Q: What does GGA-PBEsol give for Pca2_1 ZrO2:(La,Gd) with 3.12% La and 3.12% Gd on the cation sublattice and 1.56% charge-compensating V_O on the O sublattice (stress-free, one quasi-random Zr30LaGdO63 cell, single domain, axis 1 the long one and 3 along the polarization as counted from fluorite) (remark: not checked against measurements)?
A: The 33 component of the piezoelectric stress tensor e is -1.63 C m⁻², the 31 component of the piezoelectric stress tensor e is -1.38 C m⁻², the 32 component of the piezoelectric stress tensor e is -1.89 C m⁻², the 15 component of the piezoelectric stress tensor e is -0.22 C m⁻² and the 24 component of the piezoelectric stress tensor e is 0.73 C m⁻².

Task: estimate the DFT-LDA result for Ce-alloyed polar Pca2₁ ZrO2 with Ce on 6.25% of cation sites ((111) film at -2% biaxial strain, one quasi-random Zr30Ce2O64 cell, single domain, axis 1 the long one and 3 along the polarization as counted from fluorite) (remark: not checked against measurements).
Answer: 33 component of the piezoelectric stress tensor e -2.54 C m⁻², 31 component of the piezoelectric stress tensor e -0.86 C m⁻², 32 component of the piezoelectric stress tensor e -1.93 C m⁻², 15 component of the piezoelectric stress tensor e -0.05 C m⁻² and 24 component of the piezoelectric stress tensor e 0.85 C m⁻²

Task: estimate the HSE result for polar orthorhombic (Pca21) Hf0.5Zr0.5O2 with Cd on 6.25% of the cation sites and compensating vacancies on 3.12% of the O sites (stress-free, one quasi-random Hf15Zr15Cd2O62 cell, single domain, axis 1 the long one and 3 along the polarization as counted from fluorite) (remark: not checked against measurements).
Answer: 33 component of the piezoelectric stress tensor e -0.95 C m⁻², 31 component of the piezoelectric stress tensor e -1.38 C m⁻², 32 component of the piezoelectric stress tensor e -1.42 C m⁻², 15 component of the piezoelectric stress tensor e -0.19 C m⁻² and 24 component of the piezoelectric stress tensor e 0.49 C m⁻²

Q: What does DFT-LDA give for polar orthorhombic (Pca21) ZrO2 with Ca on 3.12% of the cation sites and compensating vacancies on 1.56% of the O sites ((001) film at -3% biaxial strain, one quasi-random Zr31CaO63 cell, single domain, axis 1 the long one and 3 along the polarization as counted from fluorite) (remark: not checked against measurements; functionals disagree widely)?
A: The 33 component of the piezoelectric stress tensor e is -0.78 C m⁻².

Task: estimate the GGA-PBEsol result for polar orthorhombic (Pca21) ZrO2 with Al on 6.25% of the cation sites and compensating vacancies on 1.56% of the O sites ((111) film at +1% biaxial strain, one quasi-random Zr30Al2O63 cell, single domain, axis 1 the long one and 3 along the polarization as counted from fluorite) (remark: not checked against measurements).
Answer: 33 component of the piezoelectric stress tensor e -1.24 C m⁻², 31 component of the piezoelectric stress tensor e -1.56 C m⁻², 32 component of the piezoelectric stress tensor e -2.02 C m⁻², 15 component of the piezoelectric stress tensor e -0.28 C m⁻² and 24 component of the piezoelectric stress tensor e 1.10 C m⁻²

Q: What does r2SCAN+rVV10 give for polar orthorhombic (Pca21) Hf0.5Zr0.5O2 with Ca on 3.12% of the cation sites and compensating vacancies on 1.56% of the O sites ((111) film at -3% biaxial strain, one quasi-random Zr16Hf15CaO63 cell, single domain, axis 1 the long one and 3 along the polarization as counted from fluorite) (remark: not checked against measurements)?
A: The 33 component of the piezoelectric stress tensor e is -2.44 C m⁻², the 31 component of the piezoelectric stress tensor e is -0.83 C m⁻², the 32 component of the piezoelectric stress tensor e is -2.09 C m⁻², the 15 component of the piezoelectric stress tensor e is -0.06 C m⁻² and the 24 component of the piezoelectric stress tensor e is 0.74 C m⁻².

Task: estimate the r²SCAN result for wurtzite-structure GaN with 8.33% of its cation sites occupied by Y ((0001) film at +2% biaxial strain, one quasi-random Ga44Y4N48 cell, single domain) (remark: not checked against measurements).
Answer: 33 component of the piezoelectric stress tensor e 1.35 C m⁻², 31 component of the piezoelectric stress tensor e -0.29 C m⁻², 15 component of the piezoelectric stress tensor e -0.17 C m⁻² and effective piezoelectric stress coefficient e31,f of a clamped film -0.72 C m⁻²

Task: estimate the DFT-LDA result for polar orthorhombic ZrO2 (space group Pca2_1) with 6.25% of the cations replaced by Al and 6.25% by Ta ((001) film at -2% biaxial strain, one quasi-random Zr28Al2Ta2O64 cell, single domain, axis 1 the long one and 3 along the polarization as counted from fluorite) (remark: not checked against measurements; functionals disagree widely).
Answer: 33 component of the piezoelectric stress tensor e -1.27 C m⁻²

Q: What does DFT-LDA give for o-Hf0.5Zr0.5O2 (Pca2₁, polar) with 4.69% of O sites vacant and uncompensated (stress-free, one quasi-random Hf16Zr16O61 cell, single domain, axis 1 the long one and 3 along the polarization as counted from fluorite) (remark: not checked against measurements)?
A: The 33 component of the piezoelectric stress tensor e is -2.17 C m⁻², the 31 component of the piezoelectric stress tensor e is -1.05 C m⁻², the 32 component of the piezoelectric stress tensor e is -1.44 C m⁻², the 15 component of the piezoelectric stress tensor e is -0.14 C m⁻² and the 24 component of the piezoelectric stress tensor e is 0.73 C m⁻².

Q: What does r2SCAN+rVV10 give for w-AlN:Y with Y at 16.7% of cation sites, located in every other (0001) cation plane (stress-free, Al40Y8N48 cell, single domain) (remark: not checked against measurements)?
A: The 33 component of the piezoelectric stress tensor e is 1.59 C m⁻², the 31 component of the piezoelectric stress tensor e is -0.59 C m⁻², the 15 component of the piezoelectric stress tensor e is -0.42 C m⁻² and the effective piezoelectric stress coefficient e31,f of a clamped film is -1.20 C m⁻².

Task: estimate the GGA-PBEsol result for wurtzite Al0.83Sc0.17N with In on 16.7% of the cation sites (stress-free, one quasi-random Al32Sc8In8N48 cell, single domain) (remark: not checked against measurements).
Answer: 33 component of the piezoelectric stress tensor e 1.74 C m⁻², 31 component of the piezoelectric stress tensor e -0.66 C m⁻², 15 component of the piezoelectric stress tensor e -0.35 C m⁻² and effective piezoelectric stress coefficient e31,f of a clamped film -1.43 C m⁻²

Q: What does HSE give for Pca2_1 Hf0.5Zr0.5O2:(La,Si) with 6.25% La and 3.12% Si on the cation sublattice and 1.56% charge-compensating V_O on the O sublattice (stress-free, one quasi-random Zr15Hf14La2SiO63 cell, single domain, axis 1 the long one and 3 along the polarization as counted from fluorite) (remark: not checked against measurements)?
A: The 33 component of the piezoelectric stress tensor e is -1.04 C m⁻², the 31 component of the piezoelectric stress tensor e is -1.42 C m⁻², the 32 component of the piezoelectric stress tensor e is -1.49 C m⁻², the 15 component of the piezoelectric stress tensor e is -0.01 C m⁻² and the 24 component of the piezoelectric stress tensor e is 0.69 C m⁻².

Task: estimate the r2SCAN+rVV10 result for Sc-doped, O-deficient Pca2_1 Hf0.5Zr0.5O2 with Sc on 6.25% of cation sites and O vacancies on 1.56% (charge-compensating) plus 3.12% (uncompensated) of the O sites (stress-free, one quasi-random Hf15Zr15Sc2O61 cell, single domain, axis 1 the long one and 3 along the polarization as counted from fluorite) (remark: not checked against measurements).
Answer: 33 component of the piezoelectric stress tensor e -1.66 C m⁻², 31 component of the piezoelectric stress tensor e -1.31 C m⁻², 32 component of the piezoelectric stress tensor e -1.48 C m⁻², 15 component of the piezoelectric stress tensor e -0.19 C m⁻² and 24 component of the piezoelectric stress tensor e 0.63 C m⁻²

Task: estimate the r2SCAN+rVV10 result for polar orthorhombic (Pca21) HfO2 with Sr on 6.25% of the cation sites and compensating vacancies on 3.12% of the O sites (stress-free, one quasi-random Hf30Sr2O62 cell, single domain, axis 1 the long one and 3 along the polarization as counted from fluorite) (remark: not checked against measurements).
Answer: 33 component of the piezoelectric stress tensor e -1.40 C m⁻², 31 component of the piezoelectric stress tensor e -1.34 C m⁻², 32 component of the piezoelectric stress tensor e -1.65 C m⁻², 15 component of the piezoelectric stress tensor e -0.28 C m⁻² and 24 component of the piezoelectric stress tensor e 0.47 C m⁻²

Task: estimate the DFT-LDA result for polar orthorhombic (Pca21) Hf0.5Zr0.5O2 with Tm on 18.8% of the cation sites and compensating vacancies on 4.69% of the O sites (stress-free, one quasi-random Hf13Zr13Tm6O61 cell, single domain, axis 1 the long one and 3 along the polarization as counted from fluorite) (remark: not checked against measurements; the polar phase is strongly distorted).
Answer: 33 component of the piezoelectric stress tensor e -0.44 C m⁻², 31 component of the piezoelectric stress tensor e 1.73 C m⁻², 32 component of the piezoelectric stress tensor e -0.56 C m⁻², 15 component of the piezoelectric stress tensor e 0.34 C m⁻² and 24 component of the piezoelectric stress tensor e 0.97 C m⁻²

Q: What does r2SCAN+rVV10 give for polar orthorhombic (Pca21) ZrO2 with Cd on 9.38% of the cation sites and compensating vacancies on 4.69% of the O sites (stress-free, one quasi-random Zr29Cd3O61 cell, single domain, axis 1 the long one and 3 along the polarization as counted from fluorite) (remark: not checked against measurements; the polar phase is strongly distorted)?
A: The 33 component of the piezoelectric stress tensor e is 0.81 C m⁻², the 31 component of the piezoelectric stress tensor e is 1.74 C m⁻², the 32 component of the piezoelectric stress tensor e is -0.90 C m⁻², the 15 component of the piezoelectric stress tensor e is 0.46 C m⁻² and the 24 component of the piezoelectric stress tensor e is 0.76 C m⁻².